Calculated properties

a calculation of effective masses (r²SCAN on HSE06's structure, without spin-orbit coupling) predicts that tetragonal Mg₆SbPN₂ [P4/mmm, tetragonal] has a m_h* along the lightest direction of 0.28 m0, a hole effective mass in the heaviest direction of 15.99 m0, a splitting between the top two valence bands at the VBM of 0.00 eV, a smallest vertical gap to the next band up among states near the conduction band edge of 0.00 eV, a minimum splitting between the top two valence bands near the VBM of 0.00 eV and an energy separation between the CBM and the opposite-spin conduction band edge of 0.00 eV.
r²SCAN gives hexagonal Zr₇B₁₀N₂ [P6̄m2, hexagonal] an average volume per atom of 10.7 A^3/atom.